First-principles data

At the PBEsol level, Ba2FeNbO6 in P4/mmm (P4/mmm configuration, 67% heteroatomic pairs) shows a volume per atom of 13.1 Å³ per atom.